Calculations on ZnNiF<sub>4</sub> [C2/c] with r2SCAN+U shifted to the HSE06 gap yield a refractive index at 589 nm (along b) of 1.56, a refractive index at 589 nm (at 59° from c) of 1.57 and a refractive index at 589 nm (at 15° from a) of 1.57.

With r2SCAN+U shifted to the HSE06 gap, we obtain for FePa<sub>2</sub>GeO<sub>8</sub> [Cmmm] a refractive index at 589 nm (along a) of 2.09, a refractive index at 589 nm (along b) of 2.24 and a refractive index at 589 nm (along c) of 2.23.

Calculations on CsTl<sub>2</sub>YF<sub>6</sub> [R-3] with r2SCAN shifted to the HSE06 gap yield a refractive index at 589 nm (across c) of 1.65 and a refractive index at 589 nm (along c) of 1.67.

With r2SCAN+U+rVV10 shifted to the HSE06 gap, we obtain for Tl<sub>2</sub>HgMnCl<sub>6</sub> [C2/m] a refractive index at 589 nm (along b) of 2.11, a refractive index at 589 nm (at 15° from c) of 2.14 and a refractive index at 589 nm (at 21° from a) of 2.16.

Calculations on LaBiO<sub>3</sub> [R-3] with r2SCAN shifted to the HSE06 gap yield a refractive index at 589 nm (across c) of 2.25 and a refractive index at 589 nm (along c) of 2.21.

Calculations on La<sub>3</sub>SbN<sub>2</sub> [Pmmn] with r2SCAN shifted to the HSE06 gap + spin-orbit coupling yield a refractive index at 589 nm (along a) of 3.60, a refractive index at 589 nm (along b) of 3.80 and a refractive index at 589 nm (along c) of 3.87.

With r2SCAN+rVV10 shifted to the HSE06 gap, we obtain for SnTeS<sub>4</sub> [P2/m] a refractive index at 589 nm (at 25° from c) of 3.67, a refractive index at 589 nm (at 25° from a) of 3.94 and a refractive index at 589 nm (along b) of 4.87.

Calculations on Cs<sub>3</sub>CeEr<sub>2</sub>S<sub>6</sub> [C2/m] with r2SCAN+rVV10 shifted to the HSE06 gap yield a refractive index at 589 nm (perpendicular to the ab plane) of 2.03, a refractive index at 589 nm (at 32° from a) of 2.09 and a refractive index at 589 nm (at 32° from b) of 2.09.

With r2SCAN shifted to the HSE06 gap, we obtain for RbNpTiO<sub>5</sub> [C2/c] a refractive index at 589 nm (at 15° from a) of 1.93, a refractive index at 589 nm (along b) of 2.02 and a refractive index at 589 nm (at 11° from c) of 2.11.

Calculations on silver(I) fluorosulfate [P2<sub>1</sub>] with r2SCAN shifted to the HSE06 gap yield a refractive index at 589 nm (nearly perpendicular to the ab plane) of 1.62, a refractive index at 589 nm (along b) of 1.65 and a refractive index at 589 nm (at 6° from a) of 1.67.

Calculations on C<sub>18</sub>H<sub>18</sub>N<sub>4</sub>O<sub>6</sub> [P1] with r2SCAN+rVV10 shifted to the HSE06 gap yield a refractive index at 589 nm (at 44° from a) of 1.66, a refractive index at 589 nm (at 29° from b) of 1.87 and a refractive index at 589 nm (at 29° from c) of 2.08.

With r2SCAN+rVV10 shifted to the HSE06 gap, we obtain for HgAuBr<sub>4</sub> [C2/c] a refractive index at 589 nm (at 5° from c) of 2.09, a refractive index at 589 nm (nearly perpendicular to the bc plane) of 2.15 and a refractive index at 589 nm (at 10° from b) of 2.56.

Calculations on Li2MnH5 [Pmn2_1] with r2SCAN shifted to the HSE06 gap yield a refractive index at 589 nm (along a) of 2.16, a refractive index at 589 nm (along b) of 3.07 and a refractive index at 589 nm (along c) of 2.78.

With r2SCAN+rVV10 shifted to the HSE06 gap, we obtain for RbAgTe [P63/mmc] a refractive index at 589 nm (across c) of 3.09 and a refractive index at 589 nm (along c) of 2.20.

Calculations on CaBiO(PO4) [P-1] with r2SCAN shifted to the HSE06 gap yield a refractive index at 589 nm (at 23° from c) of 1.88, a refractive index at 589 nm (at 24° from a) of 1.92 and a refractive index at 589 nm (at 22° from b) of 1.94.

Calculations on BaGa2GeSe6 [C2/c] with r2SCAN+rVV10 shifted to the HSE06 gap yield a refractive index at 589 nm (along b) of 2.59, a refractive index at 589 nm (at 10° from c) of 2.63 and a refractive index at 589 nm (at 14° from a) of 2.77.

Calculations on orthorhombic BaCu<sub>2</sub>Se<sub>2</sub> with r2SCAN shifted to the HSE06 gap yield a refractive index at 589 nm (along a) of 3.20, a refractive index at 589 nm (along b) of 3.10 and a refractive index at 589 nm (along c) of 3.43.

Calculations on RbAg<sub>2</sub>VBr<sub>6</sub> [P1] with r2SCAN+U+rVV10 shifted to the HSE06 gap yield a refractive index at 589 nm (nearly perpendicular to the ab plane) of 1.93, a refractive index at 589 nm (at 13° from a) of 2.02 and a refractive index at 589 nm (at 19° from b) of 2.13.

Calculations on Rb3TbSb2Te6 [C2/m] with r2SCAN+rVV10 shifted to the HSE06 gap yield a refractive index at 589 nm (perpendicular to the ab plane) of 3.44, a refractive index at 589 nm (along a) of 5.84 and a refractive index at 589 nm (along b) of 6.07.

Calculations on LaTmO3 [Pnma] with r2SCAN shifted to the HSE06 gap yield a refractive index at 589 nm (along a) of 2.00, a refractive index at 589 nm (along b) of 1.97 and a refractive index at 589 nm (along c) of 2.02.

With r2SCAN+rVV10 shifted to the HSE06 gap, we obtain for C4H12Cl4S2Sn [P21/c] a refractive index at 589 nm (at 31° from c) of 1.78, a refractive index at 589 nm (at 59° from a) of 1.84 and a refractive index at 589 nm (along b) of 1.85.

With r2SCAN+U shifted to the HSE06 gap, we obtain for KBaUCl6 [P-31c] a refractive index at 589 nm (across c) of 1.69 and a refractive index at 589 nm (along c) of 1.65.

Calculations on NiV<sub>2</sub>Te<sub>2</sub>O<sub>10</sub> [P-1] with r2SCAN+U shifted to the HSE06 gap yield a refractive index at 589 nm (at 41° from c) of 2.37, a refractive index at 589 nm (at 48° from a) of 2.50 and a refractive index at 589 nm (at 38° from b) of 2.68.

With r2SCAN+rVV10 shifted to the HSE06 gap, we obtain for MnPS<sub>4</sub> [P-1] a refractive index at 589 nm (at 34° from c) of 2.24, a refractive index at 589 nm (at 34° from b) of 2.86 and a refractive index at 589 nm (nearly perpendicular to the bc plane) of 3.81.